monoclinic TiTaVCo3Sn2Bi (010) (Cm) (spin-unpolarized) was studied in DFT (PBEsol), where its work function φ equals 4.44 eV.
Within DFT (PBEsol), triclinic Bi4Ge5BO17F (P1) is found to have a V/N of 14.3 Å3/atom.